crystal  symmetry  method  volume per atom [A^3/atom]
Zr-Pt-Al compound Zr2PtAl3  P3m1, no. 156  PBEsol  17.8